Simulation summary

Compound	System	Method	Result
transition state of the gas-phase ligand exchange Co(Me-amd)2 + SiH2Cl2 → Co(Me-amd)Cl + SiH2ClN(C(CH3)(NCH3))(CH3)	quartet path, step 2 of 2; Me-amd: N,N'-dimethylacetamidinate	ωB97X-D3(BJ)	unsigned imaginary frequency ν<sub>i</sub> 93 cm⁻¹; d(Co–Si) of the additional bond between the reactants 2.81 Å; Mayer bond order of the additional Co–Si bond between the two reactants 0.14; d(Co–H) of the additional bond between the reactants 2.04 Å; Mayer bond order of the additional Co–H bond between the two reactants 0.15; Hirshfeld charge of the first reactant fragment 0.21 e
the transition state of the gas-phase abstraction Rh(EtCp)(chd) + Br → Rh(cyclo[C(CHCH3)CHCHCHCH])(chd) + HBr	doublet path; chd: 1,3-cyclohexadiene	ωB97X-D3(BJ)	unsigned imaginary frequency ν<sub>i</sub> 647 cm⁻¹; Hirshfeld charge of the first reactant fragment 0.23 e; net spin population on the first reactant fragment 0.74
transition state of the gas-phase protolysis MoO2F2 + (CH3)3CNH2 → MoO2((CH3)3CNH)F + HF	singlet path	ωB97X-D3(BJ)	unsigned imaginary frequency ν<sub>i</sub> 243 cm⁻¹; Hirshfeld charge of the first reactant fragment -0.17 e
TS for the homogeneous vapor-phase exchange of ligands that converts SiHCl(CH<sub>3</sub>)<sub>2</sub> and AlH<sub>3</sub> into SiH<sub>2</sub>ClCH<sub>3</sub> and AlH<sub>2</sub>(CH<sub>3</sub>)	singlet path	ωB97X-D3(BJ)	unsigned imaginary frequency ν<sub>i</sub> 179 cm⁻¹; d(Si–Al) of the additional bond between the reactants 2.60 Å; Mayer bond order of the additional Si–Al bond between the two reactants 0.32; Hirshfeld charge of the first reactant fragment 0.02 e